First-principles data

We ran collision-limit rate theory on ωB97M-V//ωB97X-D3(BJ) on the gas-phase ligand-exchange reaction TaH(CH<sub>3</sub>O)<sub>4</sub> + AlH<sub>3</sub> → TaH<sub>2</sub>(CH<sub>3</sub>O)<sub>3</sub> + AlH<sub>2</sub>(CH<sub>3</sub>O) (remark: not checked against measurements; no saddle was found, and the real rate may be far lower; the pair may be trapped as a complex) and found that its upper bound on log₁₀(k<sub>∞</sub>/k<sub>coll</sub>) at 100 °C is -0.2, its upper bound on log₁₀(k<sub>∞</sub>/k<sub>coll</sub>) at 200 °C is -0.1 and its upper bound on log₁₀(k<sub>∞</sub>/k<sub>coll</sub>) at 300 °C is -0.1.
We ran collision-limit rate theory on ωB97M-V//ωB97X-D3(BJ) on the gas-phase ligand exchange GaH2(C2H5) + AlH3 → GaH3 + AlH2(C2H5) (remark: not checked against measurements; no saddle was found, and the real rate may be far lower; the pair may be trapped as a complex) and found that its upper bound on log₁₀(k<sub>∞</sub>/k<sub>coll</sub>) at 300 °C is -0.1 and its upper bound on log₁₀(k<sub>∞</sub>/k<sub>coll</sub>) at 400 °C is -0.1.
When the gas-phase reaction ScH<sub>2</sub>Br + H<sub>2</sub> → ScH<sub>3</sub> + HBr is calculated with collision-limit rate theory on ωB97M-V//ωB97X-D3(BJ) (remark: this method missed its lab check on rates; no saddle was found, and the real rate may be far lower), the upper bound on log₁₀(k<sub>∞</sub>/k<sub>coll</sub>) at 100 °C is -30.2, the upper bound on log₁₀(k<sub>∞</sub>/k<sub>coll</sub>) at 200 °C is -23.9, the upper bound on log₁₀(k<sub>∞</sub>/k<sub>coll</sub>) at 300 °C is -19.8 and the upper bound on log₁₀(k<sub>∞</sub>/k<sub>coll</sub>) at 400 °C is -16.9.
When the homogeneous gas reaction Al(CH<sub>3</sub>)<sub>2</sub>Cl + GeH<sub>3</sub> → Al(CH<sub>3</sub>)<sub>2</sub> + GeH<sub>3</sub>Cl (abstraction route) is calculated with collision-limit rate theory on ωB97M-V//ωB97X-D3(BJ) (remark: no saddle was found, and the real rate may be far lower), the upper bound on log₁₀(k<sub>∞</sub>/k<sub>coll</sub>) at 100 °C is -16.4, the upper bound on log₁₀(k<sub>∞</sub>/k<sub>coll</sub>) at 200 °C is -12.9, the upper bound on log₁₀(k<sub>∞</sub>/k<sub>coll</sub>) at 300 °C is -10.7 and the upper bound on log₁₀(k<sub>∞</sub>/k<sub>coll</sub>) at 400 °C is -9.1.
When the gas-phase ligand exchange TiH2I2 + BH3 → TiH3I + BH2I is calculated with collision-limit rate theory on ωB97M-V//ωB97X-D3(BJ) (remark: not checked against measurements; no saddle was found, and the real rate may be far lower; the pair may be trapped as a complex), the upper bound on log₁₀(k<sub>∞</sub>/k<sub>coll</sub>) at 100 °C is -15.8, the upper bound on log₁₀(k<sub>∞</sub>/k<sub>coll</sub>) at 200 °C is -12.4, the upper bound on log₁₀(k<sub>∞</sub>/k<sub>coll</sub>) at 300 °C is -10.1 and the upper bound on log₁₀(k<sub>∞</sub>/k<sub>coll</sub>) at 400 °C is -8.5.
We ran collision-limit rate theory on ωB97M-V//ωB97X-D3(BJ) on the gas-phase abstraction Si(CH3)3(N(CH3)2) + Br → Si(CH3)3(N(CH2)(CH3)) + HBr (remark: no saddle was found, and the real rate may be far lower) and found that its upper bound on log₁₀(k<sub>∞</sub>/k<sub>coll</sub>) at 100 °C is -0.9, its upper bound on log₁₀(k<sub>∞</sub>/k<sub>coll</sub>) at 200 °C is -0.5, its upper bound on log₁₀(k<sub>∞</sub>/k<sub>coll</sub>) at 300 °C is -0.2 and its upper bound on log₁₀(k<sub>∞</sub>/k<sub>coll</sub>) at 400 °C is -0.1.
When the gas-phase reaction of CoCl2 with (CH3)2NNH2 giving Co(CH3N(CH3)NH)Cl and HCl is calculated with collision-limit rate theory on ωB97M-V//ωB97X-D3(BJ) (remark: this method missed its lab check on rates; no saddle was found, and the real rate may be far lower; the pair may be trapped as a complex), the upper bound on log₁₀(k<sub>∞</sub>/k<sub>coll</sub>) at 100 °C is -8.7, the upper bound on log₁₀(k<sub>∞</sub>/k<sub>coll</sub>) at 200 °C is -6.9, the upper bound on log₁₀(k<sub>∞</sub>/k<sub>coll</sub>) at 300 °C is -5.6 and the upper bound on log₁₀(k<sub>∞</sub>/k<sub>coll</sub>) at 400 °C is -4.8.
When the gas-phase reaction TaH(CH<sub>3</sub>)<sub>3</sub>Cl + H<sub>2</sub> → TaH<sub>2</sub>(CH<sub>3</sub>)<sub>3</sub> + HCl is calculated with collision-limit rate theory on ωB97M-V//ωB97X-D3(BJ) (remark: this method missed its lab check on rates; no saddle was found, and the real rate may be far lower), the upper bound on log₁₀(k<sub>∞</sub>/k<sub>coll</sub>) at 100 °C is -21.5, the upper bound on log₁₀(k<sub>∞</sub>/k<sub>coll</sub>) at 200 °C is -16.7, the upper bound on log₁₀(k<sub>∞</sub>/k<sub>coll</sub>) at 300 °C is -13.6 and the upper bound on log₁₀(k<sub>∞</sub>/k<sub>coll</sub>) at 400 °C is -11.4.